Computed values

Calculations on Cs2HfS3 in Cmcm with r2SCAN yield a density of 4.44 g/cm³, an energy above competing phases of -79 meV/atom and a cohesive energy of 4.54 eV/atom.
Calculations on tetragonal Sn₂TiO₆ in P4₂/mnm with r2SCAN yield a density of 6.09 g/cm³, an energy above competing phases of 33 meV/atom and a cohesive energy of 5.43 eV/atom.
With r2SCAN, we obtain for cubic Ti₃MgN in Pm3̄m (nonmagnetic calculation) a density of 4.14 g/cm³, a cohesive energy of 4.89 eV/atom and a states at Fermi level of 0.589 per eV per atom.
With r2SCAN, we obtain for orthorhombic Rh₆Mg₅Ge in Immm a density of 7.78 g/cm³, an energy above competing phases of -10 meV/atom, a cohesive energy of 4.34 eV/atom and a states at Fermi level of 0.36 per eV per atom.
Calculations on orthorhombic Zn₃AgBa₂ in Fmmm with r2SCAN yield a density of 5.59 g/cm³, an energy above competing phases of 26 meV/atom, a cohesive energy of 2.11 eV/atom and a states at Fermi level of 0.62 per eV per atom.
With r2SCAN, we obtain for Ti15ReSi16 in Cm a density of 4.81 g/cm³, an energy above competing phases of 38 meV/atom, a cohesive energy of 5.50 eV/atom and a states at Fermi level of 0.44 per eV per atom.
With r2SCAN+rVV10, we obtain for monoclinic SrB₂S₄ in P2₁/c a density of 3.02 g/cm³, an energy above competing phases of -16 meV/atom and a cohesive energy of 4.96 eV/atom.
With r2SCAN+rVV10, we obtain for rhombohedral ScKS₂ in R3̄m a density of 2.71 g/cm³ and a cohesive energy of 4.88 eV/atom.
Calculations on NbReSi in Pnma (no spin) with r2SCAN yield a density of 11.19 g/cm³, a cohesive energy of 6.68 eV/atom and a states at Fermi level of 0.642 per eV per atom.
Calculations on orthorhombic Cu₄La₃Sb₄ in Immm with r2SCAN yield a density of 7.33 g/cm³, an energy above competing phases of 123 meV/atom, a cohesive energy of 4.16 eV/atom and a states at Fermi level of 0.57 per eV per atom.
With r2SCAN+rVV10, we obtain for trigonal Bi₂InLi₃ in P3̄m1 a density of 7.07 g/cm³, an energy above competing phases of 43 meV/atom, a cohesive energy of 2.48 eV/atom and a states at Fermi level of 0.32 per eV per atom.
With r2SCAN+rVV10, we obtain for rhombohedral Sc₂Zn₂O₅ in R3m a density of 4.58 g/cm³, an energy above competing phases of 108 meV/atom and a cohesive energy of 5.68 eV/atom.
Calculations on Hf3SiO8 in P-43m with r2SCAN+rVV10 yield a density of 9.26 g/cm³, an energy above competing phases of 59 meV/atom and a cohesive energy of 7.60 eV/atom.
Calculations on monoclinic PdNb₂Te₆ in C2/m with vdW-DF3-opt2 yield a density of 7.33 g/cm³, an energy above competing phases of 22 meV/atom and a states at Fermi level of 0.24 per eV per atom.
With r2SCAN, we obtain for monoclinic Ta₂Y₅O₁₂ in C2/m a density of 6.51 g/cm³, an energy above competing phases of 37 meV/atom, a cohesive energy of 7.35 eV/atom and a states at Fermi level of 0.06 per eV per atom.
Calculations on monoclinic GaCo₂Fe₈ in C2/m with r2SCAN yield a density of 8.20 g/cm³, an energy above competing phases of 26 meV/atom, a cohesive energy of 4.62 eV/atom and a states at Fermi level of 0.46 per eV per atom.